[Hf(C3H2O4)2(OH)(H2O)2]⁻(aq), pentagonal bipyramidal, singlet, ligand bound by 4 carboxyl O; ligand, in any protonation state: malonate by ωB97M-V/SMD//B3LYP-D4 with no outer waters → lowest Hf–O(carboxyl) Wiberg bond index 0.47, maximum bond order (Wiberg) between Hf and a coordinated carboxyl O 0.52, Wiberg index for the hafnium–hydroxide bond 0.89, Hf–OH₂ bond order (Wiberg) 0.34